Simulation summary

| Formula | Case | Method | Shortest distance from the molecule's H to the surface's Zr [Å] | z-position of the precursor Ru relative to the top heavy atom of the undisturbed layer [Å] | Bader charge of the adsorbate [e] |
|---|---|---|---|---|---|
| hydroxylated monoclinic ZrO₂(1̄11) facet bearing 4.5 bridging OH groups per square nanometer | bis(ethylcyclopentadienyl)ruthenium adsorbed on a full inhibitor layer of aniline (bound by aniline + OH* → C6H6N* + H2O; 2.3 per nm²), 1.33 nm² periodic slab model | r²SCAN+rVV10 | 3.32 | 1.5 | 0.00 |